Formula; Symmetry; Case; Functional; DOS within ~0.2 eV of EF [states/eV per atom]
Ta₃W₃N₄; P4mm; +1% uniaxial strain along [110]; SCAN; 0.283